Computed values

Within r2SCAN, RbK2Mn2F7 in I4/mmm ((001) in-plane biaxial strain of +0.5%) (remark: not the ground state) is found to have a highest spin moment of any atom of 4.197 μ_B, an energy relative to the unstrained structure of 0.246 meV per atom and an average in-plane normal stress (+ tensile, − compressive) of 0.512 GPa.
Within HSE06, perovskite KNiF3 ((001) in-plane biaxial strain of +1.5%) is found to have a highest spin moment of any atom of 1.755 μ_B. Experiment gives unstrained KNiF3 (cubic, Pm-3m) an ordered moment of 2.2 μB (for Ni, 4.2 K).
Within PBEsol, BaFe2HfO6 in R3 is found to have a highest spin moment of any atom of 3.664 μ_B.
NaCrP2S7 in C2 (+1.2% biaxial strain in the (001) plane) was studied in PBE0, where its highest spin moment of any atom equals 3.009 μ_B.
cubic CaVO3 in Pm-3m (at 3 gigapascals) was studied in PBE+U (remark: doubtful), where its highest spin moment of any atom equals 1.101 μ_B.
Within PBE+U, Fe2GeO5 in Cmc21 is found to have a highest spin moment of any atom of 4.240 μ_B.
Cr3BTeO9 in P63 was studied in PBE+U, where its highest spin moment of any atom equals 2.960 μ_B.
Within PBE, HgMnTe2 in P-4m2 ((001) in-plane biaxial strain of +1.5%) is found to have a highest spin moment of any atom of 4.108 μ_B, an energy relative to the unstrained structure of 1.581 meV per atom and an average in-plane normal stress (+ tensile, − compressive) of 0.518 GPa.
Within HSE06, a two-dimensional (2D) nanosheet of NiO is found to have a highest spin moment of any atom of 0.931 μ_B.
Bi2FeAlO6 in R3 (+3% uniaxial strain along [0001], other dimensions held) was studied in PW91, where its highest spin moment of any atom equals 3.878 μ_B.
Within HSE06, Y2Mn2N3Cl3 in P-6m2 is found to have a highest spin moment of any atom of 4.084 μ_B.
KNa4CrO4 in Pmn21 was studied in PBE+U, where its highest spin moment of any atom equals 2.850 μ_B.
SrFe2TiO6 in R3 was studied in PBE+U, where its highest spin moment of any atom equals 4.090 μ_B.
rutile-type NiF2 was studied in WC (remark: not the ground state), where its highest spin moment of any atom equals 1.705 μ_B. In the lab, it shows an ordered moment of 2 μB (rutile, for Ni).
SnCu3Hf4O12 in Im-3 was studied in PBEsol, where its highest spin moment of any atom equals 0.578 μ_B.
NaFeCrO4 in P4322 was studied in r2SCAN, where its highest spin moment of any atom equals 3.970 μ_B.